{"compound": "MoGa2", "space_group": "Fddd", "method": "r2SCAN+rVV10", "density [g/cm³]": 8.67, "energy above competing phases [meV/atom]": 83, "cohesive energy [eV/atom]": 4.13, "states at Fermi level [per eV per atom]": 0.41}
{"compound": "Ag2InGaTe2Se2", "space_group": "C2", "method": "r2SCAN+rVV10", "density [g/cm³]": 5.86, "energy above competing phases [meV/atom]": 24, "cohesive energy [eV/atom]": 3.20}
{"compound": "ditungsten boride", "space_group": "I4/mcm", "experiment": "density 17.09 g/cm³ (tetragonal, theoretical density)", "method": "r2SCAN", "density [g/cm³]": 17.11, "energy above competing phases [meV/atom]": -16, "cohesive energy [eV/atom]": 7.64, "states at Fermi level [per eV per atom]": 0.54}
{"compound": "tin monotelluride", "space_group": "Pnma", "experiment": "SnTe (Fm-3m): cohesive energy 568 kJ/mol, or 2.94 eV per atom (heats of formation); SnTe (cubic, Fm-3m): density 6.5 g/cm³ (298 K)", "method": "r2SCAN+rVV10", "density [g/cm³]": 6.31, "energy above competing phases [meV/atom]": 14, "cohesive energy [eV/atom]": 3.22}
{"compound": "AgMg2AlTe4", "space_group": "I-42m", "method": "r2SCAN+rVV10", "density [g/cm³]": 4.53, "energy above competing phases [meV/atom]": 6, "cohesive energy [eV/atom]": 3.28}
{"compound": "RaMg2Sb2", "space_group": "P-3m1", "method": "r2SCAN+rVV10", "density [g/cm³]": 5.15, "energy above competing phases [meV/atom]": -108, "cohesive energy [eV/atom]": 3.08}
{"compound": "Sr3Ni2O5", "space_group": "Immm", "method": "r2SCAN", "density [g/cm³]": 5.64, "cohesive energy [eV/atom]": 5.11}
{"compound": "RbAlO2", "space_group": "Fd-3m", "method": "r2SCAN", "density [g/cm³]": 3.71, "energy above competing phases [meV/atom]": 22, "cohesive energy [eV/atom]": 5.27}
{"compound": "Cs2LiSb", "space_group": "Cmcm", "method": "r2SCAN+rVV10", "density [g/cm³]": 3.85, "energy above competing phases [meV/atom]": 7, "cohesive energy [eV/atom]": 2.13}
{"compound": "CaAg2SnS4", "space_group": "I-42m", "method": "r2SCAN+rVV10", "density [g/cm³]": 4.16, "energy above competing phases [meV/atom]": 79, "cohesive energy [eV/atom]": 3.82}
{"compound": "Fe3Co4Al", "space_group": "P4/mmm", "method": "r2SCAN", "density [g/cm³]": 7.81, "energy above competing phases [meV/atom]": -2, "cohesive energy [eV/atom]": 4.87, "states at Fermi level [per eV per atom]": 0.18}
{"compound": "U3Co2Si7", "space_group": "Cmmm", "system": "nonmagnetic calculation", "method": "r2SCAN", "density [g/cm³]": 9.01, "cohesive energy [eV/atom]": 5.26, "states at Fermi level [per eV per atom]": 1.016}